Computed values

Task: estimate the r²SCAN result for Ca3In2Sn4 in C2/m.
Answer: interband ε2 (0.5 eV) 18, interband ε2 (0.75 eV) 21, interband ε2 (1 eV) 23, interband ε2 (1.25 eV) 27, interband ε2 (1.5 eV) 27 and interband ε2 (2 eV) 24

Q: What does r²SCAN give for Ti2V4C3P3 in C2/c?
A: The states at the Fermi level per eV per atom of its element (Ti 3d) is 0.34, the states at the Fermi level per eV per atom of its element (V 3d) is 0.66, the states at the Fermi level per eV per atom of its element (C 2p) is 0.046 and the states at the Fermi level per eV per atom of its element (P 3p) is 0.071.

Q: What does r²SCAN give for Ca2PdAl3 in R-3m?
A: The reflectance (450 nm) is 59 %, the reflectance (550 nm) is 66 %, the reflectance (633 nm) is 65 % and the reflectance (650 nm) is 65 %.

Q: What does r²SCAN give for Eu(OH)Cl in P6_3mc?
A: The bulk over shear modulus is 2.24, the longitudinal sound speed is 3.74 km/s, the transverse sound speed is 1.98 km/s, the mean sound speed is 2.21 km/s, the Debye temperature is 252 K and the minimum lattice thermal conductivity is 0.62 W/(m K).